Simulation summary

diamond cubic silicon, pair made of a substitutional B impurity and a substitutional Au impurity, charge +1, spin 1/2, about C3v symmetry, nucleus: Si with 4 Si at 2.35 to 2.36 Å, 5.74 Å from the atom with the most spin, mean of 3 alike by HSE06 (remark: sensitive to the k-mesh) => local spin population from Voronoi analysis 0.012 electrons, net s-electron spin within the atom's projector augmented-wave sphere 0.001 electrons, local p-channel spin population (PAW-sphere projection) 0.005 electrons
bond scission in a free Ru(CO)4(PF3) molecule to form Ru(CO)3(PF3) and CO by B2GP-PLYP-D3(BJ)//ωB97X-D3(BJ) (remark: not checked against measurements) => bond dissociation energy at 0 K 1.57 eV
(-111)-oriented monoclinic HfO2 after surface hydroxylation (2.3 × 10¹⁴ terminal and 2.3 × 10¹⁴ bridging OH groups/cm²), surface Hf atom (bonded to 6 O, and to O of the adsorbate; 1.9 Å below the adsorbate-free surface's top heavy atom) beside the adsorbed product of the step O-Hf(C5H5)(NMe2)2* + O3 → O-Hf(C5H5)(NMe2)(NMeCH2-OOOH)* (earlier: HfCp(NMe2)3 binds at O-H and loses NMe2 as HNMe2), adsorbate coverage of 0.76 per nm² by PBEsol ΔSCF on r2SCAN+rVV10 geometries (remark: its lab check passed, but had no case like this; the product may have lower forms; less sure for a transition metal in a compound) => Hf 4f7/2 binding energy shift relative to the substrate peak 0.08 eV
a free-standing (210) film of 16 cation layers cut from rock salt (Fm-3m) MgO, 2×1 cell, with 4 H2O taken up on each face per 39 Å² cell by PBEsol on r2SCAN+rVV10 geometries (remark: not checked against measurements; sensitive to the arrangement of H) => absolute vacuum-level difference between the two surfaces 0.00 eV
Si–O bond cleavage in Si(OH)3-OSn(OH)3 (tin silicate cluster model) by H3PO4 in aqueous solution, associative attack at 1 molar etchant, with 3 more water molecules included explicitly by ωB97M-V/SMD//B3LYP-D4 (remark: this method missed its lab check; includes the metal's uptake of water; the metal may hold too few waters; forms with a further bridge, which can be much lower, were left out) => ΔG of adduct intermediate IM4 with respect to the separate reactants at 25 °C 7.3 kJ/mol, ΔG(separated reactants → product complex) at 25 °C -34.8 kJ/mol
amorphous SiO2 film surface with an areal OH density of 4.1/nm², reaction O-[C3H9Si]* + HfCp2Cl2 → O-Hf(C5H5)2Cl* + [C3H9Si]Cl (HfCp2Cl2 = dichlorobis(cyclopentadienyl)hafnium) at a full inhibitor layer of (dimethylamino)trimethylsilane (bound by SiMe3(NMe2) + H* → SiC3H9* + C2H7N; 2.8 per nm²), less one molecule per cell,, 1.45 nm² surface unit cell, gas-phase pressure of 10 Pa by transition-state theory on HSE06-D3(BJ)//r2SCAN+rVV10 (remark: not checked against measurements; a higher saddle may lie on the way; one patch of a glass that a learned potential made; the slab has a lower form; with estimated vibrations) => log10 of the net turnover frequency in s⁻¹ at 150 °C, neglecting competing reactions -30.6, log10 of the net turnover frequency in s⁻¹ at 250 °C, neglecting competing reactions -25.1, log10 of the net turnover frequency in s⁻¹ at 350 °C, neglecting competing reactions -21.4
MoF6 on Mo(111) by detailed balance with unit sticking on RPBE//rev-vdW-DF2 (remark: the same calculation in rev-vdW-DF2 missed its lab check on binding energies) => log10 k_des(200 °C) in s⁻¹ -13.2, log10 k_des(300 °C) in s⁻¹ -8.5, log10 k_des(400 °C) in s⁻¹ -5.2
Ta(N(CH3)2)2(NH2) adsorbed on N-terminated ε-TaN(10-11) by rev-vdW-DF2 => net charge of the adsorbed species by Bader analysis -0.04 e, adsorption-induced work function shift Δφ for a surface area of 1.12 nm² per adsorbate -1.18 eV, largest harmonic frequency of the adsorbed species 3389 cm^-1
rhodium aluminide (RhAl) (space group #221), Rh interstitial, Rh-Rh dumbbell on the Rh site, approximately along ⟨101⟩ by r2SCAN + dilute-defect thermodynamics (remark: not checked against measurements) => apparent activation energy of defect formation at 300 °C in the perfectly stoichiometric compound 7.44 eV, effective formation energy at 300 °C with 0.2 at.% excess Al 8.28 eV, effective formation energy at 300 °C with 0.2 at.% excess Rh 6.59 eV
the gas-phase ligand exchange IrF6 + SiH2I2 → IrF5I + SiH2FI by PW6B95-D3(BJ)//ωB97X-D3(BJ) (remark: not checked against measurements; one step's saddle wasn't found in DFT; strong spin-orbit coupling is left out) => transition-state enthalpy at 298 K (relative to the separated reactants, quartet path, step 2 of 2) -51.3 kJ/mol
6.25 cat.% Si-doped HfO2 in the antipolar o-phase (Pbca) with the dopant atoms progressively filling adjoining cation layers perpendicular to the b direction of the ferroelectric cell, Hf30Si2O64 periodic cell, no epitaxial constraint, relaxed lattice by HSE06 on r2SCAN+rVV10 geometries (remark: not checked against measurements) => highest occupied level relative to that of the polar Pca2_1 phase, aligned at the anions 0.07 eV, conduction-band-minimum shift from the polar Pca21 phase's value, anion-aligned -0.26 eV
gas-phase dissociative electron attachment e⁻ + MoCl3(NCMe)2 → MoCl2(NCMe)2 + Cl⁻, NCMe: acetonitrile by B2GP-PLYP-D3(BJ)//ωB97X-D3(BJ) (remark: not checked against measurements) => thermochemical reaction threshold ΔE(0 K) -0.05 eV
Σ25 (430)[001] symmetric tilt grain boundary in fcc Rh by LAK + Landauer transport (remark: the same calculation in r2SCAN missed its lab check) => AR 0.181 fΩ m², ⟨R⟩, average electron reflection probability 29.8 %, areal Landauer conductance 1.649 ×10¹⁵ S/m²
Al-terminated L12 Al3Sc(100) under a thin melt-quenched TiN layer, layer loading 43 atoms per square nanometre, mean of 2 model structures, 134 Å² cell in plane by PBEsol + Boltzmann transport (remark: the same calculation in r2SCAN missed its lab check on pure metals; a learned potential made the layer; so thin a layer can crystallize, which makes the result depend on the cell) => non-specularity 1 − p of electron scattering (0 if specular) 0.817, surface-scattering contribution to the resistivity–thickness product per surface, thick-film limit 21.73 μΩ cm nm
amorphous-phase InGaZnO4, Zn atom (bonded to 4 O; 2.33 Å from the defect) at interstitial H (charge -1; as a hydroxyl; nearest metals Zn at 2.3 Å, In at 2.4 Å, Zn at 2.4 Å, Zn at 2.5 Å and Zn at 2.8 Å) by LAK on r2SCAN geometries (remark: such values missed their lab check; a learned potential made the glass; it may ionize in a larger cell; metals trap two of the electrons, and in HSE06 such forms are almost never as stable as charge +1; includes a lasting rearrangement of the glass) => zinc-67 quadrupolar coupling C_Q 29.0 MHz
the reaction CHCHCHCHCHCHCCH* + O* → CHCHCHCHCHCHCC* + OH* on Cu(111) by optB88-vdW//rev-vdW-DF2 (remark: not checked against measurements) => energy of reaction with all species adsorbed separately -0.31 eV
Ti-doped polar orthorhombic HfO2 (Pca2₁) with Ti on 12.5% of cation sites, no applied stress, one SQS realization with cell contents Hf28Ti4O64 by r2SCAN+rVV10 => cell volume divided by the number of cation sites 32.54 Å^3, mean polar displacement of the anions from their fluorite sites 0.281 Å
4-layer WS2 with AbA BcB AbA BcB stacking, stacking listed bottom to top, anions in uppercase by LDA (remark: not checked against measurements) => a (fixed at the monolayer value) 3.131 Å, potential step (top vacuum minus bottom vacuum) -80.5 mV, out-of-plane polarization P_2D (positive upward) -0.713 pC/m
clean (110) surface of tungsten, reaction [C5H4N]* + Mo(CO)6 → [C5H4N]Mo(CO)5* + CO at a full inhibitor layer of pyridine (bound by pyridine → C5H4N* + ½ H2; 4.7 per nm²), 1.48 nm² surface unit cell, gas-phase pressure of 10 Pa by transition-state theory on r2SCAN+rVV10 (remark: not checked against measurements; a higher saddle may lie on the way; with estimated vibrations) => activation energy for reaction out of the adsorbed state from the Arrhenius equation at 250 °C 2.80 eV, log₁₀ of the Arrhenius prefactor for the surface reaction starting from the adsorbed state, in s⁻¹, at 250 °C 10.0, log10 of the surface reaction rate constant relative to the adsorbed state, k in s⁻¹, T = 250 °C -17.0, log10 of the reverse rate constant in s⁻¹ at 250 °C 4.0, decadic logarithm of the reaction probability per incident molecule at 250 °C -30.3
the reaction CH3CH(CH2)NCHCNC(CH2)CH3* → CH3CH(CH2)NCHCNC(CH2)CH2* + H* on Ni-terminated δ-Ni2Si(100) (axes b < a < c) by rev-vdW-DF2 => length of the breaking C-H bond in the transition state 1.68 Å, magnitude of the imaginary frequency at the transition state in the rigid-slab approximation 723 cm^-1, Bader charge on the adsorbate in the transition state (net) -1.31 e, change in forward activation energy on including zero-point energy -0.11 eV
Br loss from SiH3Br* to give SiH3* and Br* on the Si-terminated (10-11) facet of hexagonal-phase MoSi2 by r2SCAN+rVV10//rev-vdW-DF2 (remark: not checked against measurements; the surface itself rearranges) => energy of reaction with all species adsorbed separately -1.35 eV
EI fragmentation pathway CaS + e⁻ → Ca⁺ + S + 2e⁻ (gas phase) by B2GP-PLYP-D3(BJ)//ωB97X-D3(BJ) (remark: not checked against measurements) => thermochemical reaction threshold ΔE(0 K) 9.21 eV
a-In–Ga–Zn–O with cation ratio In:Ga:Zn = 1:1:2, O atom (neighbours Ga at 1.92 Å (which has 6 O), In at 2.01 Å (5 O), In at 2.28 Å (6 O); 2.87 Å from the defect) at an O vacancy holding one H (charge +1; as H on metal; the missing O was bonded to 1 In, 1 Ga and 2 Zn; nearest metals Zn at 1.9 Å, Zn at 1.9 Å, In at 2.3 Å, Ga at 2.9 Å and Ga at 3.6 Å) by r2SCAN (remark: such values missed their lab check; a learned potential made the glass) => oxygen-17 quadrupolar coupling C_Q -5.06 MHz, asymmetry parameter η of the electric field gradient tensor 0.85
LaF3(0001), reaction La(C2H5)2* + F* + Zn(C2H5)2(g) → La(C2H5)3* + ZnF(C2H5)(g) at a top La atom (originally bonded to 9 F), 1.33 nm² cell by RPBE//r2SCAN+rVV10 (remark: not checked against measurements; a state may be metastable) => reaction energy ΔE for taking up the ligand 2.95 eV